Computed values

| Compound | Symmetry | Functional | Remark | Result |
|---|---|---|---|---|
| KPb2PuBr8 | P2/m | HSE06 hybrid DFT | - | calculated minimum direct band gap 3.31 eV |
| cubic NbCs<sub>2</sub>Br<sub>6</sub> | No. 225 | HSE06 hybrid DFT | - | calculated minimum direct band gap 1.59 eV |
| tetragonal Al<sub>2</sub>FeSe<sub>4</sub> | No. 82 | HSE06 hybrid DFT | - | calculated minimum direct band gap 3.02 eV |
| C2H6N8O5 | P-1 | HSE06 hybrid DFT | - | calculated minimum direct band gap 4.91 eV; calculated band gap with SOC 4.91 eV |
| orthorhombic WRbSbO<sub>6</sub> | No. 46 | HSE06 hybrid DFT | - | calculated minimum direct band gap 4.64 eV; calculated band gap with SOC 4.40 eV; calculated direct band gap with SOC 4.52 eV |
| tetragonal GaSr<sub>2</sub>O<sub>3</sub>Cl | No. 129 | HSE06 hybrid DFT | - | calculated minimum direct band gap 4.74 eV; calculated band gap with SOC 4.15 eV |
| Mn2P3O10 | P-1 | HSE06 hybrid DFT | - | calculated minimum direct band gap 2.56 eV |
| Cs3TbY2S6 | C2/m | r²SCAN+rVV10 | 4f levels left out | calculated minimum direct band gap 2.74 eV |
| Bi3W2SbO12 | P1 | HSE06 hybrid DFT | - | calculated minimum direct band gap 3.06 eV; calculated band gap with SOC 2.73 eV; calculated direct band gap with SOC 2.98 eV |
| tetragonal CdMgRb<sub>2</sub>As<sub>2</sub> | No. 115 | HSE06 hybrid DFT | - | calculated minimum direct band gap 1.27 eV; calculated band gap with SOC 1.10 eV |
| monoclinic PuRb<sub>3</sub>Br<sub>6</sub> | No. 14 | HSE06 hybrid DFT | - | calculated minimum direct band gap 3.62 eV |
| monoclinic TaScCd<sub>2</sub>O<sub>6</sub> | No. 14 | HSE06 hybrid DFT | - | calculated minimum direct band gap 4.23 eV; calculated band gap with SOC 4.22 eV; calculated direct band gap with SOC 4.22 eV |